Computed values

We ran DFT (r2SCAN) on VGaO₃(010) surface (Cmcm) (6.0 Å film) (remark: not the ground state) and found that its electron affinity is 3.9 eV.
We ran BLYP on a neutral native aluminum interstitial (Alᵢ) in In₂Al₄P₅Sb (P3m1) (36-atom cell, from the pure elements) (remark: doubtful: it includes the strain energy of another functional's geometry) and found that its defect formation energy is 3.4 eV.
We ran HSE06+D3 on a sheet of Tl₂O₂ClBr (Pmm2) (2 layers) and found that its cleavage energy is 0.2 J/m2.
We ran hybrid DFT (HSE06) on a (10-10) film of Mg3Sc3Pd2Au (about 12 Å thick (on the ordered crystal's own axes)) and found that its density of states within about 0.2 eV of the Fermi level is 0.638 states/eV per atom.
We ran SevenNet-l3i5 (machine-learned potential) on Au₃Ag₈(100) surface (C2/m) (13.1 Å film) and found that its surface energy is 1.0 J/m2.
When Ru2PtCuAl2 (Cmmm) is calculated with v2-sregTM, the density of states within about 0.4 eV of the Fermi level is 0.777 states/eV per atom.
When a zinc atom occupying an indium lattice site (ZnIn) in Na₅InS₄ (P2₁/m) (1 in 4) is calculated with hybrid DFT (HSE06), the calculated widest gap near the Fermi level is 2.546 eV, the calculated gap between filled and empty levels is 0.528 eV, the net spin moment of the cell is 1 μB and the largest spin moment on one atom is 0.274 μB.
We ran DFT-PBEsol on a neutral Ru vacancy in V5RuSi2 (P-4m2) (32-atom cell, from the pure elements) and found that its defect formation energy is 3.8 eV.
When TiPd₃(100) surface (I4/mmm) (7.7 Å film) is calculated with r2SCAN+rVV10, the density of states within about 0.2 eV of the Fermi level is 0.570 states/eV per atom.
When As substituting for Te (6-fold site) in AgTeO3 (P21/m) (1 in 8) is calculated with SevenNet-0 (machine-learned potential), the substitution energy is -0.3 eV.
When YHfNi (P4/nmm) is calculated with MACE-MPA-0 (machine-learned potential) (remark: without LO-TO splitting), the top optical phonon is 185 cm-1.
When Na₃HClF (C2/m) is calculated with SevenNet-l3i5 (machine-learned potential), the bulk modulus is 24 GPa.
When a (010) film of In₅Ge (about 8 Å thick) is calculated with DFT (LDA), the density of states within about 0.2 eV of the Fermi level is 0.473 states/eV per atom.
We ran HISS on the (010) surface of AgGaTe2 (P21/c) (8.2 Å film) and found that its ionization energy is 5.9 eV.
We ran r2SCAN+D3(BJ) on the (001) surface of Sr2Ga3 (Cmcm) (6.5 Å film) and found that its density of states within about 0.2 eV of the Fermi level is 0.798 states/eV per atom.
We ran DFT-PBEsol on MoNiAu₂(110) surface (P4mm) (7.8 Å film) and found that its density of states within about 0.2 eV of the Fermi level is 0.724 states/eV per atom.
When a neutral magnesium-on-gold antisite (MgAu) in Mg₂AuGaSe₄ (I4̄2m) (32-atom cell, from the pure elements) is calculated with SevenNet-0 (machine-learned potential), the defect formation energy is -2.2 eV.
We ran LDA (VWN) on ScRhPt₂ (P4/mmm) and found that its density of states within about 0.4 eV of the Fermi level is 0.806 states/eV per atom.
We ran r2SCAN+D3(BJ) on a chlorine atom occupying a sulfur lattice site (ClS) (site 6 of 8) in Ta₂WMoS₈ (P3m1) (1 in 32) (remark: doubtful: the cells may differ in a second way, such as a distortion that only some of them made, so their differences needn't come from the stated change) and found that its density of states within about 0.4 eV of the Fermi level is 0.349 states/eV per atom.
When MgZn₃SSe₃ (Cm) is calculated with DFT (r2SCAN), the lattice constant a is 14.79 Å, the lattice constant b is 4.011 Å and the lattice constant c is 6.943 Å.
When a silicon atom occupying an aluminum lattice site (SiAl) (4-fold site) in Mg₂InAl₃O₈ (C2/m) (1 in 6) is calculated with DFT (r2SCAN), the lattice constant a is 10.10 Å, the lattice constant b is 5.814 Å, the lattice constant c is 5.922 Å, the mean distance from the doped site to its 4 nearest neighbours is 1.684 Å and the change in volume per atom is 1.274 %.
We ran r2SCAN+rVV10 on NiPd3Cu2Sn2 (Pmmm) and found that its volume is 15 Å³/atom.
We ran hybrid DFT (HSE06) on a neutral carbon-on-nitrogen antisite (CN) in CrTiCN (P1̄) (32-atom cell) (remark: doubtful: the result may owe much to the strain of another method's geometry) and found that its density of states within about 0.4 eV of the Fermi level is 0.119 states/eV per atom, its spin polarisation near the Fermi level is -6.77 % and its net spin moment of the cell is 0.529 μB.
When a germanium atom occupying an antimony lattice site (GeSb) (next to 4 In and 2 Sb) in In₂Ga₃Sb₅ (F222) (1 in 15) is calculated with DFT (r2SCAN), the substitution energy is 0.4 eV.